We ran DFT (r2SCAN) on PtSrSi (P2$_1$3) (r2SCAN structure) and found that its ρ₀λ product (constant mean free path approximation) is 40.5 ×10⁻¹⁶ Ω m².
We ran DFT (r2SCAN) on polar orthorhombic Hf$_{0.5}$Zr$_{0.5}$O$_2$ (space group 29) with a cation-site Ge fraction of 6.25% (clamped to the polar phase's (001) plane at 0% biaxial strain, in its own lowest orientation, one quasi-random Hf15Zr15Ge2O64 cell) (remark: not checked against measurements) and found that its shortest lattice parameter of the pseudocubic cell is 5.028 Å, its intermediate pseudo-cubic cell parameter is 5.065 Å and its length of the longest pseudocubic cell edge is 5.302 Å.